Calculated properties

r2SCAN+rVV10 run on methylated amorphous SiO2 (a model of SiOCH), with 2.8 Si-CH3 and 1.4 OH per nm², reaction pyrrole → NC4H4* + H* (by N-H scission, opening one of the surface's Si-O bonds), 1.45 nm² cell (remark: not checked against measurements; one patch of a glass that a learned potential made; the slab may have a lower form) finished: reaction energy (from the separated reactants to the adsorbed products) = 1.09 eV
optB88-vdW//rev-vdW-DF2 run on the reaction Ru(Me-amd)2(CO)* → Ru(Me-amd)2* + CO* on Ru(10-11), Me-amd: N,N'-dimethylacetamidinate (remark: this method puts whole depositions too far uphill) finished: reaction energy (each species adsorbed separately) = -0.44 eV
RPBE//r2SCAN+rVV10 run on Mo(110) with 3.6 Cl/nm² on the terrace, etch step *MoCl2 + *Cl → MoCl3(g) (the Mo is an adatom, and takes Cl from the terrace), 1.12 nm² supercell (remark: not checked against measurements; other bonds change too) finished: reaction energy (to the adsorbed products, before desorption) = 1.25 eV
r2SCAN+rVV10//rev-vdW-DF2 run on CH₃OH(ads) → CH₂OH(ads) + H(ads) on the W(110) surface (remark: not checked against measurements) finished: reaction energy (each species adsorbed separately) = -0.80 eV
RPBE//rev-vdW-DF2 run on BH₂Cl(ads) → BH₂(ads) + Cl(ads) on the Cu(111) surface (remark: not checked against measurements) finished: reaction energy (each species adsorbed separately) = 0.16 eV
r2SCAN+rVV10//rev-vdW-DF2 run on CH₃CHCH₂(ads) → CH₂CHCH₂(ads) + H(ads) on the Rh(211) surface (remark: not checked against measurements; the slab's lower magnetic state isn't used) finished: reaction energy (each species adsorbed separately) = -0.54 eV
r2SCAN+rVV10 run on amorphous HfO₂ with 6.7 OH/nm², reaction O-H* + RuO4 → O-RuO3(OH)*, surface cell area 1.19 nm² (remark: not checked against measurements; one patch of a glass that a learned potential made) finished: reaction energy (from the separated reactants to the adsorbed products) = -0.08 eV
optB88-vdW//rev-vdW-DF2 run on CH₃CH₂CH₂C(ads) → CH₃CH₂CHC(ads) + H(ads) on the Co(0001) surface (remark: not checked against measurements) finished: reaction energy (each species adsorbed separately) = 0.05 eV